Calculated properties

Task: estimate the r2SCAN + Boltzmann transport result for CsCl-type RhAl(110) with one surface Rh vacancy per cell (surface area per cell: 100 Å²) (remark: this method missed its lab check on pure metals; a wider cell would probably scatter more).
Answer: 1 − p, with p the Fuchs specularity parameter (0 for specular reflection) 0.247, ⟨Δρ·d⟩ per surface, average over current directions, thick film 6.98 μΩ cm nm, resistivity size-effect coefficient per surface, Δρ × t, thick-film limit, transport along [001] 6.53 μΩ cm nm, resistivity size-effect coefficient per surface, Δρ × t, thick-film limit, transport along [1-10] 7.52 μΩ cm nm, diffuse scattering cross section per defect 14.5 Å² and surface-defect resistivity increase times thickness, referred to the clean surface, per 1 nm⁻² of defects 4.10 μΩ cm nm